Computed values

| Crystal | Symmetry | System | Method | Remark | Result |
|---|---|---|---|---|---|
| TiAlN2 | I41/amd | Rh on Ti's site, an ordered alloy | DFT (r2SCAN) | - | Bader charge of Rh 0.79 e; magnetic moment of Rh 0.65 μB; relaxation volume 2.1 Å³; shortest Rh-N distance 2.11 Å |
| adsorbate-free Rh (111) facet | - | surface Rh atom (bonded to 9 Rh, and to W of the adsorbate; 0.1 Å above the adsorbate-free surface's top heavy atom) beside reacted WOCl4 (split into Cl2OW (on Rh) and 2 × Cl (on Rh)), areal coverage of 1.01 per square nanometer | r2SCAN on r2SCAN+rVV10 geometries | other products may be lower | Bader charge of Rh (ground state) -0.26 e; Bader charge of Rh (with the core hole, counting its charge) -0.35 e |